* Sn2Sr6O (P2_1/c): r²SCAN ⟨V_Bader⟩(Sr) 23.1 Å^3, ⟨V_Bader⟩(Sn) 63.2 Å^3, ⟨V_Bader⟩(O) 17.5 Å^3
* Ga2ZnPdSr (I-4m2): r²SCAN ⟨V_Bader⟩(Sr) 18.9 Å^3, ⟨V_Bader⟩(Pd) 23.2 Å^3, ⟨V_Bader⟩(Zn) 18.1 Å^3, ⟨V_Bader⟩(Ga) 20.4 Å^3
* TiVMo4 (P4/mmm): r²SCAN ⟨V_Bader⟩(Ti) 10.3 Å^3, ⟨V_Bader⟩(V) 11.0 Å^3, ⟨V_Bader⟩(Mo) 17.5 Å^3
* Sc8C5 (C2/m): r²SCAN ⟨V_Bader⟩(Sc) 13.9 Å^3, ⟨V_Bader⟩(C) 20.1 Å^3
* LaNiGe (I41md): r²SCAN ⟨V_Bader⟩(La) 22.2 Å^3, ⟨V_Bader⟩(Ni) 18.1 Å^3, ⟨V_Bader⟩(Ge) 23.0 Å^3
* Al7Zn2Rh2 (C2/m): r²SCAN ⟨V_Bader⟩(Rh) 30.3 Å^3, ⟨V_Bader⟩(Zn) 16.9 Å^3, ⟨V_Bader⟩(Al) 9.9 Å^3
* Al4Ir3MgLa2 (P-4m2): r²SCAN ⟨V_Bader⟩(La) 21.4 Å^3, ⟨V_Bader⟩(Mg) 6.3 Å^3, ⟨V_Bader⟩(Ir) 35.1 Å^3, ⟨V_Bader⟩(Al) 10.6 Å^3
* Zn3PdCa2 (R-3m): r²SCAN ⟨V_Bader⟩(Ca) 14.2 Å^3, ⟨V_Bader⟩(Pd) 25.4 Å^3, ⟨V_Bader⟩(Zn) 20.4 Å^3
* SnAlZr4C2 (P-6m2): r²SCAN ⟨V_Bader⟩(Zr) 14.3 Å^3, ⟨V_Bader⟩(Al) 26.3 Å^3, ⟨V_Bader⟩(Sn) 28.6 Å^3, ⟨V_Bader⟩(C) 14.8 Å^3
* Sc3RuC4 (C2/m): r²SCAN ⟨V_Bader⟩(Sc) 9.5 Å^3, ⟨V_Bader⟩(Ru) 16.2 Å^3, ⟨V_Bader⟩(C) 11.9 Å^3
* TcPuF7 (P2_1): r2SCAN+U ⟨V_Bader⟩(Pu) 17.6 Å^3, ⟨V_Bader⟩(Tc) 10.5 Å^3, ⟨V_Bader⟩(F) 15.2 Å^3
* Rb3Sb2Br9 (P21/c): r2SCAN+rVV10 ⟨V_Bader⟩(Rb) 29.5 Å^3, ⟨V_Bader⟩(Sb) 20.4 Å^3, ⟨V_Bader⟩(Br) 40.5 Å^3
* MnNa2GeBr6 (R3): r2SCAN+U+rVV10 ⟨V_Bader⟩(Na) 9.5 Å^3, ⟨V_Bader⟩(Mn) 12.5 Å^3, ⟨V_Bader⟩(Ge) 17.9 Å^3, ⟨V_Bader⟩(Br) 37.7 Å^3
* Pt4NiFe3 (Pmma): r²SCAN ⟨V_Bader⟩(Fe) 9.9 Å^3, ⟨V_Bader⟩(Ni) 10.4 Å^3, ⟨V_Bader⟩(Pt) 17.4 Å^3
* ordered Hf0.25Ti0.75O2 (P-1): r²SCAN ⟨V_Bader⟩(Hf) 9.6 Å^3, ⟨V_Bader⟩(Ti) 7.0 Å^3, ⟨V_Bader⟩(O) 11.5 Å^3
* Y3Cu2Ag4 (C2/m): r²SCAN ⟨V_Bader⟩(Y) 16.4 Å^3, ⟨V_Bader⟩(Cu) 19.7 Å^3, ⟨V_Bader⟩(Ag) 24.3 Å^3
* NiCuF5 (P-1): r2SCAN+U ⟨V_Bader⟩(Cu) 10.2 Å^3, ⟨V_Bader⟩(Ni) 7.1 Å^3, ⟨V_Bader⟩(F) 13.0 Å^3
* ZnSr2F6 (Cmce): r²SCAN ⟨V_Bader⟩(Sr) 16.6 Å^3, ⟨V_Bader⟩(Zn) 8.7 Å^3, ⟨V_Bader⟩(F) 14.0 Å^3
* Sr2SiN2 (Cmce): r²SCAN ⟨V_Bader⟩(Sr) 17.9 Å^3, ⟨V_Bader⟩(Si) 15.8 Å^3, ⟨V_Bader⟩(N) 19.6 Å^3
* Rh2Y3La2 (C2/m): r²SCAN ⟨V_Bader⟩(La) 30.2 Å^3, ⟨V_Bader⟩(Y) 23.0 Å^3, ⟨V_Bader⟩(Rh) 34.2 Å^3
* AlNi2Ca (Pmmn): r²SCAN ⟨V_Bader⟩(Ca) 14.8 Å^3, ⟨V_Bader⟩(Ni) 22.6 Å^3, ⟨V_Bader⟩(Al) 11.4 Å^3
* LaScGa2Al2 (P-3m1): r²SCAN ⟨V_Bader⟩(La) 24.3 Å^3, ⟨V_Bader⟩(Sc) 12.3 Å^3, ⟨V_Bader⟩(Ga) 27.7 Å^3, ⟨V_Bader⟩(Al) 15.9 Å^3
* Ga2IrTi3 (C2/c): r²SCAN ⟨V_Bader⟩(Ti) 10.9 Å^3, ⟨V_Bader⟩(Ir) 23.1 Å^3, ⟨V_Bader⟩(Ga) 18.3 Å^3
* Ca2Mg3Pt2Sn (Cm): r²SCAN ⟨V_Bader⟩(Ca) 15.1 Å^3, ⟨V_Bader⟩(Mg) 10.8 Å^3, ⟨V_Bader⟩(Pt) 42.4 Å^3, ⟨V_Bader⟩(Sn) 32.9 Å^3